First-principles data

TiCr6P4 (space group P-6m2) | DFT (PBEsol) | formation enthalpy: -0.63 eV atom⁻¹
Ni2Pt8RuIrSi8 (space group Pm) | DFT (r2SCAN) | formation enthalpy: -0.59 eV atom⁻¹
MoTiZr2Se8 (space group C2/m), sheet, 1-layer | DFT (r2SCAN) (remark: doubtful: it includes the strain energy of another functional's geometry) | formation enthalpy: -1.14 eV atom⁻¹
Zn2Mg2Hg2SSe5 (space group Cm) | PET-OMAD-S (machine-learned potential) | formation enthalpy: -0.69 eV atom⁻¹
Ag3CuV6 (space group Amm2) | PET-OMat-S (machine-learned potential) | formation enthalpy: 0.15 eV atom⁻¹
CuAsO4 (space group I4_1md) | DFT (LDA) (remark: doubtful: it includes the strain energy of another functional's geometry) | formation enthalpy: -1.09 eV atom⁻¹
Ni6Ag2SnPb11 (space group Pm) | DFT (PBEsol) | formation enthalpy: 0.08 eV atom⁻¹
Pt3Ru2Cr (space group Amm2) | PET-OMat-S (machine-learned potential) | formation enthalpy: -0.06 eV atom⁻¹
BiMoTi4 (space group C2/m) | DFT (LDA) (remark: doubtful: it includes the strain energy of another functional's geometry) | formation enthalpy: -0.13 eV atom⁻¹
NbYAsO (space group P4/nmm) | DFT (r2SCAN) | formation enthalpy: -2.13 eV atom⁻¹
MoW2NbS8 (space group Pm), sheet, 1-layer | rVV10 | formation enthalpy: -0.89 eV atom⁻¹
CuTi6Te2 (space group P-62m) | r²SCAN+SOC (remark: doubtful: it includes the strain energy of another functional's geometry) | formation enthalpy: -0.41 eV atom⁻¹
Sn4Rh3 (space group C2/m) | DFT (r2SCAN) | formation enthalpy: -0.41 eV atom⁻¹
TaZr3S8 (space group R-3m), sheet, 1-layer | HSE06+D3(BJ) (remark: doubtful: it includes the strain energy of another functional's geometry) | formation enthalpy: -1.52 eV atom⁻¹
RaTe (space group Fm-3m) | DFT (PBEsol) | formation enthalpy: -1.65 eV atom⁻¹
Cd4SnGe3As8 (space group I-4m2) | WC (remark: doubtful: it includes the strain energy of another functional's geometry) | formation enthalpy: 0.01 eV atom⁻¹
CdTl3Sb (space group P2_1/m) | DFT (PBEsol) | formation enthalpy: 0.05 eV atom⁻¹
Pt2Ag6Ta (space group Immm) | PET-OMAD-S (machine-learned potential) | formation enthalpy: 0.08 eV atom⁻¹
Y2VAsO8 (space group I-4m2) | DFT (LDA) | formation enthalpy: -2.97 eV atom⁻¹
Zn2BaAsSb (space group P4/nmm) | hybrid DFT (HSE06) (remark: doubtful: it includes the strain energy of another functional's geometry) | formation enthalpy: -0.62 eV atom⁻¹
H6SeSBr2 (space group R3m) | r²SCAN+D3(BJ) (remark: doubtful: it relaxed to a cell whose proportions differ from the given one's by over 8%) | formation enthalpy: -0.27 eV atom⁻¹
Ga4BNP4 (space group Cm) | DFT (PBEsol) | formation enthalpy: -0.29 eV atom⁻¹
Sn2ZrS2Se4 (space group C2/m), sheet, 1-layer | rVV10 | formation enthalpy: -0.56 eV atom⁻¹
SnNa2I4 (space group Cmmm) | DFT (LDA) | formation enthalpy: -1.24 eV atom⁻¹